Sr2CuNiGeSi (Pmm2)
functional: r2SCAN
mass per unit volume: 4.569 g cm⁻³
mean distance to the closest neighbouring atom: 2.635 Å
average nearest-neighbor distance around Ni (CN = 4): 2.372 Å
average nearest-neighbor distance around Cu (CN = 4): 2.372 Å

CrNiRh2 (P4/mmm)
functional: r2SCAN
remark: doubtful
mass per unit volume: 10.18 g cm⁻³
mean distance to the closest neighbouring atom: 2.618 Å
average nearest-neighbor distance around Rh (CN = 12): 2.634 Å
average nearest-neighbor distance around Ni (CN = 12): 2.634 Å

CdHgSSe (Cm)
functional: r2SCAN
mass per unit volume: 6.399 g cm⁻³
mean distance to the closest neighbouring atom: 2.582 Å
length of lattice vector a: 7.391 Å
unit-cell edge length b: 12.80 Å
c-axis lattice parameter: 7.406 Å
conventional-cell β: 109.5 degrees

titanium tantalum germanide (TiTa₅Ge₃) (R3)
functional: PBEsol
mass per unit volume: 12.33 g cm⁻³
mean distance to the closest neighbouring atom: 2.616 Å
length of lattice vector a: 5.635 Å
average nearest-neighbor distance around Ta (CN = 6): 2.709 Å